First-principles data

At the HSE06 hybrid DFT level, rhombohedral Ag8SF6 in R-3, rhombohedral shows a formation energy of -0.89 eV/atom.
At the r2SCAN+SOC level, trigonal PbRuTeO6 in P312, trigonal shows a max. atomic spin moment ms of 1.489 μB and a largest single-atom μ_orb (magnitude) of 0.032 μB.
At the DFT (PBEsol) level, orthorhombic Rb2P5N in Fmmm, orthorhombic (remark: doubtful) shows an electron effective mass m* of 0.55 m0.
At the HSE06 hybrid DFT level, Ni5SiAs in P4/mmm shows a formation energy of -0.37 eV/atom.